LiVTe2 in P63/mmc / r2SCAN meta-GGA / mean electron effective mass: 0.95 electron masses
MgZnAsI in R-3m / r2SCAN+D3(BJ) / mean electron effective mass: 0.32 electron masses
CdZn3SeTe3 in R3m / WC / mean electron effective mass: 0.08 electron masses
CaZnTa2N2O4 in I-42m / mBEEF / mean electron effective mass: 0.54 electron masses
BeZnS2 in Pmc21 / DFT (PBEsol) (remark: doubtful) / mean electron effective mass: 0.38 electron masses
PbHgSTe in Pmm2 / SOGGA / mean electron effective mass: 0.39 electron masses
Rb6H4IBr in C2/m / optB88-vdW / mean electron effective mass: 0.45 electron masses
SrCdSn2P4 in I-4 / r2SCAN+D3(BJ)-ATM / mean electron effective mass: 0.10 electron masses
ordered Hf0.25Zr0.75O2 in P2/m / GAM (remark: doubtful) / mean electron effective mass: 0.88 electron masses
ZnCd3As4P4 in P1 / DFT (PBEsol) / mean electron effective mass: 0.24 electron masses
FrRbAg2TeSe in C2/m / r2SCAN meta-GGA / mean electron effective mass: 0.10 electron masses
Cs2KAl3Bi3H3 in R3 / TM / mean electron effective mass: 0.07 electron masses